[r2SCAN+rVV10] free-standing (110) film of 10 cation layers cut from zinc blende (F-43m) ZnO, indexed with a = 4.5 Å, b = 4.5 Å, c = 4.5 Å, (2×2) slab, each surface with 3 adsorbed H2O per 58 Å² (remark: not checked against measurements): separation of cation layers 1 and 2 (layer 1 outermost, mean of the two faces) = 1.762 Å, separation of cation layers 2 and 3 (layer 1 outermost, mean of the two faces) = 1.550 Å, separation of cation layers 3 and 4 (layer 1 outermost, mean of the two faces) = 1.631 Å, separation of cation layers 4 and 5 (layer 1 outermost, mean of the two faces) = 1.591 Å, separation of cation layers 5 and 6 (layer 1 outermost, mean of the two faces) = 1.620 Å